zinc-blende ZnS (F-43m, No. 216), point defect Mn_i, in the growth that favours it most, with chemical potentials relative to the elements of -0.45 eV for Mn | r²SCAN with HSE06 band edges (remark: a lower state may be missing; not checked against measurements) | energy of formation for net charge +2 with the electron chemical potential at the VBM -1.45 eV | energy of formation for net charge +1 with the electron chemical potential at the VBM 0.67 eV | energy of formation for net charge 0 with the electron chemical potential at the VBM 3.73 eV | energy of formation for net charge -1 with the electron chemical potential at the VBM 7.83 eV | defect formation energy at mid-gap 1.93 eV
alpha-CaF2, point defect Pt_i, with the pure elements as reservoirs | HSE (remark: a lower state may be missing; the guest may have taken a host atom's site; a hybrid suits this metal reservoir poorly; not checked against measurements) | energy of formation for net charge +4 with the electron chemical potential at the VBM -6.47 eV | energy of formation for net charge +3 with the electron chemical potential at the VBM -4.35 eV
Al7GaN8 (Cm, No. 8), point defect Pb_Ga, an ordered alloy, in the growth that favours it most, with chemical potentials relative to the elements of 0 eV for Pb and -0.27 eV for Ga | r²SCAN with HSE06 band edges (remark: not checked against measurements) | energy of formation for net charge +1 with the electron chemical potential at the VBM 1.64 eV | energy of formation for net charge 0 with the electron chemical potential at the VBM 5.06 eV | energy of formation for net charge -1 with the electron chemical potential at the VBM 8.80 eV | energy of formation for net charge -2 with the electron chemical potential at the VBM 14.64 eV | defect formation energy at mid-gap 4.25 eV
FeSi-type RuSi, point defect Pt_i, in the growth that favours it most, with chemical potentials relative to the elements of -0.5 eV for Pt | r²SCAN with HSE06 band edges (remark: an unsure finite-size correction; a lower state may be missing; the defect may not keep this charge in a larger cell; not checked against measurements) | energy of formation for net charge +4 with the electron chemical potential at the VBM 5.97 eV | energy of formation for net charge +3 with the electron chemical potential at the VBM 5.53 eV
tetragonal TiPbO3, vanadium-on-Ti substitution, in the growth that favours it most, with chemical potentials relative to the elements of -2.75 eV for V and -4.66 eV for Ti | r²SCAN with HSE06 band edges (remark: not checked against measurements) | energy of formation for net charge +1 with the electron chemical potential at the VBM -1.30 eV | energy of formation for net charge 0 with the electron chemical potential at the VBM 0.14 eV | defect formation energy at mid-gap 0.14 eV
Al3GaP4 (P-43m, No. 215), point defect Sb_P, an ordered alloy, in the growth that favours it most, with chemical potentials relative to the elements of 0 eV for Sb and -0.58 eV for P | r²SCAN with HSE06 band edges (remark: the defect may not keep this charge in a larger cell; not checked against measurements) | energy of formation for net charge +2 with the electron chemical potential at the VBM 1.56 eV | energy of formation for net charge +1 with the electron chemical potential at the VBM 1.15 eV
zinc-blende AlAs (F-43m, No. 216), point defect P_i, in the growth that favours it most, with chemical potentials relative to the elements of -0.24 eV for P | r²SCAN with HSE06 band edges (remark: a lower state may be missing; not checked against measurements) | energy of formation for net charge +2 with the electron chemical potential at the VBM 2.59 eV
GaAlSb2 (P-4m2), Te on Sb's site, an ordered alloy, in the growth that favours it most, with chemical potentials relative to the elements of -0.84 eV for Te and -0.41 eV for Sb | r²SCAN+rVV10 with HSE06 band edges (remark: not checked against measurements) | energy of formation for net charge +1 with the electron chemical potential at the VBM -0.23 eV | defect formation energy at mid-gap 0.32 eV